Computed values

According to r2SCAN, Rb₂NbCl₄Br₂ in I4/mmm has a formation energy of -1.8 eV per atom.